Computed values

We ran ωB97M-V/SMD//B3LYP-D4 on TS2 of the aqueous Si(OH)<sub>2</sub>F-OSi(OH)<sub>3</sub> + H2O reaction assisted by NH<sub>3</sub> (Si–O cleavage, cluster model of SiO<sub>2</sub>) (3 further explicit waters, etchant at 1 mol/L, associative path; at this point: 2 H transfers) and found that its Wiberg index of the scissile Si–O bond to the leaving group is 0.68, its IAO atomic charge at the Si centre is 1.92 e and its charge of the departing O atom in the intrinsic atomic orbital basis is -1.03 e.